Ta₃N₅ in the amorphous state, reaction Ta-N + HBr → Ta-Br + H-N of one molecule with one Ta-N bond, at one 1.94 Å Ta–N bond chosen for a low-energy product, with the attacked Ta bonded to 5 N and the leaving N bonded to 3 Ta at 100° and 102° to the bond, in the product by r²SCAN+rVV10 (remark: a learned potential made the glass; other bonds change too; the molecule falls apart with no barrier; the attacked bond doesn't fully break) => q_Bader(attacked Ta) 2.61 e, Bader effective charge of the departing N atom -1.48 e, q_Bader(Br of the molecule) -0.60 e, Bader charge of the transferred hydrogen 0.46 e